Simulation summary

At the PBEsol on HSE06 geometries level, a substitutional Be impurity paired with interstitial C in C (Fd-3m, no. 227) (charge -1, spin 1/2, about C1 symmetry, nucleus: C with 4 C at 1.44 to 1.57 Å, 2.26 Å from the atom with the most spin) (remark: this charge is never the stable one) shows an isotropic ¹³C hyperfine coupling a of 66.0 MHz, an axial ¹³C hyperfine coupling b (A∥ = a + 2b) of 4.88 MHz and a net spin on the atom (in its Voronoi cell) of 0.039 electrons.